* Mg2Rh4AlSi (P4/mmm): DFT-r2SCAN bulk modulus 187 GPa
* perovskite TmNiO3 (Pnma): r2SCAN+U plasma frequency 1.89 eV, rms Fermi velocity 3.36 ×10⁵ m/s, resistivity times mean free path 49.1 ×10⁻¹⁶ Ω m², lowest plasma frequency 1.77 eV, highest plasma frequency 1.96 eV, resistivity times mean free path along best axis 41.9 ×10⁻¹⁶ Ω m²
* Cs2NaLiSe2 (Ibam): r2SCAN+rVV10 field gradient Vzz (Cs) 2.56 ×10²¹ V/m², field gradient's asymmetry (Cs) 0.77, quadrupole coupling size (Cs) 0.212 MHz, highest NQR line (Cs) 0.043 MHz, field gradient Vzz (Na) 0.78 ×10²¹ V/m², field gradient's asymmetry (Na) 0.57
* Ni5ZnGa2 (Cmmm): DFT-r2SCAN nearest neighbours (Ni–Zn) 2.43 Å, nearest neighbours (Ni–Ga) 2.45 Å, nearest neighbours (Ni–Ni) 2.49 Å
* Cs4MnSb2Br12 (R-3m): r2SCAN+U+rVV10 mean Bader basin volume (Cs) 39.3 Å³, mean Bader basin volume (Mn) 11.9 Å³, mean Bader basin volume (Sb) 20.2 Å³, mean Bader basin volume (Br) 38.3 Å³
* Mg6IrBi2 (P-62m): DFT-r2SCAN plasma frequency 4.30 eV, rms Fermi velocity 5.91 ×10⁵ m/s, resistivity times mean free path 16.9 ×10⁻¹⁶ Ω m², lowest plasma frequency 4.02 eV, highest plasma frequency 4.81 eV, resistivity times mean free path along best axis 13.9 ×10⁻¹⁶ Ω m²
* V12MnSi3 (Pmmm): DFT-r2SCAN elastic constant (C44) 92.6 GPa, elastic constant (C55) 98.5 GPa, elastic constant (C66) 93.9 GPa
* GdIn3 (Pm-3m): DFT-r2SCAN formation energy -0.53 eV per atom
* Sr2ScTaS6 (P21/c): DFT-r2SCAN mean Bader charge (Sr) 1.57 e, mean Bader charge (Sc) 1.87 e, mean Bader charge (Ta) 2.28 e, mean Bader charge (S) -1.21 e
* BaGd2NiO5 (Immm): DFT-HSE06 computed least direct gap 3.79 eV
* TlSbP2S6 (P21): r2SCAN+rVV10 electron mass (at 5° from a) 1.0 m_e, electron mass (along b) 1.3 m_e, electron mass (at 5° from the normal to the ab plane) 1.9 m_e
* Ba3In4Sn2 (C2/m): DFT-r2SCAN absorption of a small sphere in water (400 to 700 nm) 14 μm²/μm³, absorption of a small sphere in water (700 to 1350 nm) 5.5 μm²/μm³
* FrCrMo2O8 (P-3m1): r2SCAN+U computed least direct gap 3.10 eV, computed band gap with spin-orbit coupling 2.96 eV
* YNi2Si (Pnma): DFT-r2SCAN formation energy -0.71 eV per atom
* CsAmS2 (R-3m): r2SCAN+rVV10 formation energy -1.88 eV per atom
* ScCo5Zn7 (Imm2): DFT-r2SCAN volume 13.4 Å³ per atom